First-principles data

## Pd$_2$AuBi$_2$ (C2/m)
r2SCAN meta-GGA results
Fermi-level DOS projected onto Pd 4d orbitals (per eV per Pd atom): 0.24
Fermi-level DOS projected onto Au 5d orbitals (per eV per Au atom): 0.11
Fermi-level DOS projected onto Bi 6s orbitals (per eV per Bi atom): 0.042
Fermi-level DOS projected onto Bi 6p orbitals (per eV per Bi atom): 0.62

## SrIrPtGa$_2$ (P4/nmm)
r2SCAN meta-GGA results
ρλ along the worst axis: 24.7 ×10⁻¹⁶ Ω m²

## Ta$_2$TeO$_8$ (C2/m)
r2SCAN meta-GGA results
theoretical density: 6.38 g/cm3

## HfZr$_2$Ni$_4$Bi$_2$Sb$_2$ (I$\bar{4}$2m)
r2SCAN meta-GGA results
K/μ: 1.76
longitudinal speed of sound: 4.64 km s⁻¹
v$_t$: 2.64 km s⁻¹
average elastic wave velocity v$_m$: 2.93 km s⁻¹
Debye temp.: 318 K
minimum phonon thermal conductivity: 0.73 W m⁻¹ K⁻¹

## Zr$_2$GaSi (Amm2)
r2SCAN meta-GGA results
reflectance at 450 nm: 46 %
reflectance at 550 nm: 48 %
reflectance at 633 nm: 49 %
reflectance at 650 nm: 49 %

## PbSe3 (Pnma)
HSE06 hybrid DFT results
calculated smallest direct band-gap energy E$_g$,dir: 0.53 eV
calculated E$_g$^SOC: 0.22 eV
calculated smallest direct gap including spin–orbit coupling (SOC): 0.31 eV

## Y$_2$PdSn$_6$ (Cmmm)
r2SCAN meta-GGA results
number of electrons in occupied 4d states per Y atom: 2.2
yttrium 4d band centre (filled states only, Fermi level at zero): -2.21 eV
number of electrons in occupied 4d states per Pd atom: 9.3
palladium 4d band centre (filled states only, Fermi level at zero): -3.79 eV
number of electrons in occupied 5s states per Sn atom: 1.4
tin 5s band centre (filled states only, Fermi level at zero): -7.33 eV

## Ca$_3$LaTe$_4$ (I4/mmm)
r²SCAN+rVV10 results
number of electrons in occupied 5d states per La atom: 2.3
number of electrons in occupied 4f states per La atom: 0.2
lanthanum 4f band centre (filled states only, Fermi level at zero): -2.92 eV
number of electrons in occupied 5s states per Te atom: 1.8
tellurium 5s band centre (filled states only, Fermi level at zero): -12.26 eV
number of electrons in occupied 5p states per Te atom: 5.1